DFT results

r2SCAN+rVV10 run on SnSb4Se4 in P-3m1, no. 164, (01-12) surface finished: specific surface energy = 0.5 J m-2
DFT (r2SCAN) run on Sc3ZrN in P-3m1, no. 164 finished: density = 4.17 g/cm^3, formation energy ΔEcp relative to the most competing phases = 19 meV/atom, E_coh = 5.38 eV/atom, DOS at the Fermi level = 0.57 per eV per atom
r2SCAN+rVV10 run on Ag4NiTe4 in P-1 finished: V/N = 23 Å3/atom
r2SCAN+U run on ZnMo2O5 in P3m1, no. 156 finished: E_form = -1.9 eV/atom
r2SCAN+U run on YNiInO5 in Pbam, no. 55, no spin finished: V/N = 12 Å3/atom
DFT (r2SCAN) run on tetragonal pentamolybdenum trisilicide, (111) surface finished: specific surface energy = 2.6 J m-2
DFT (r2SCAN) run on La2Mg3N4 in I4/mmm, no. 139 finished: E_form = -1.0 eV/atom
r2SCAN+DMFT at 600 K with a fixed double counting run on Zr3Pd4As4 in Pm, no. 6 finished: magnetic-ion character at the poorer band edge in DMFT, set to 0 if gapless or if a wide band determines the gap = 0.00 %
DFT (r2SCAN) run on TaV3Ru4 in Im-3m, no. 229 finished: bulk modulus = 247 GPa
r2SCAN+rVV10 run on Cs2Ag2CdAs2 in C2/m finished: density = 4.60 g/cm^3, formation energy ΔEcp relative to the most competing phases = 85 meV/atom, E_coh = 2.53 eV/atom
r2SCANh run on Cs3Bi2Cu3S6 in C2/m, no. 12 finished: net magnetization = 0.0 μB per atom
r2SCAN+rVV10 run on Au2SbO3 in P21/c, no. 14 finished: density = 11.74 g/cm^3, formation energy ΔEcp relative to the most competing phases = 51 meV/atom, E_coh = 4.01 eV/atom, DOS at the Fermi level = 0.14 per eV per atom
DFT (r2SCAN) run on MoBC in P63mc, no. 186 finished: shear modulus G = 230.6 GPa, Young's modulus E = 565 GPa
DFT (r2SCAN) run on Sc3ZrIr4BiSb3 in P-43m, no. 215, (111) surface finished: specific surface energy = 1.3 J m-2
r2SCAN+U+rVV10 run on W2MoO7 in P1, no. 1 finished: V/N = 14 Å3/atom
DFT (r2SCAN) run on MnRuIrBe in P4mm, no. 99, (102) surface finished: specific surface energy = 2.6 J m-2
DFT (r2SCAN) run on Mn2CoSi3 in P3, no. 143 (remark: the magnetic order is undecided) finished: largest site-resolved magnetic moment = 2.33 Bohr magnetons, saturation magnetisation μ_0M_s = 0.69 T, magnitude of the spin polarisation of the Fermi-level density of states = 63 %, magnetic energy difference ΔE = E_other − EFM (lowest-energy other order) = 2 meV per magnetic atom
DFT (r2SCAN) run on Cu2TiO4F2 in C2/c, no. 15, no spin finished: V/N = 13 Å3/atom
r2SCAN+U run on copper(II) chloride in I-42d, no. 122 finished: largest altermagnetic splitting between spin-up and spin-down bands = 0.09 eV, mean altermagnetic band splitting = 0.014 eV, altermagnetic (AM) stabilisation energy ΔE = min(E_non-AM) − min(EAM) = 5.9 meV per magnetic atom
DFT (r2SCAN) run on CsVWO6 in Ima2, no. 46, (001) surface (remark: may be polar) finished: specific surface energy = 0.7 J m-2
r2SCAN+rVV10 run on Fr2Te in P63/mmc, no. 194 finished: shear modulus G = 7 GPa, Young's modulus E = 19 GPa
DFT (r2SCAN) run on MgB2C6 in P21/c, no. 14 finished: bulk modulus = 140 GPa
DFT (r2SCAN) run on Mn6TeO12 in R-3, no. 148, (11-20) surface finished: valence band maximum below the vacuum level = 5.6 eV
r2SCAN+rVV10 run on AgSbSe in P-1, no. 2 finished: density = 6.43 g/cm^3, formation energy ΔEcp relative to the most competing phases = 77 meV/atom, E_coh = 2.97 eV/atom, DOS at the Fermi level = 0.01 per eV per atom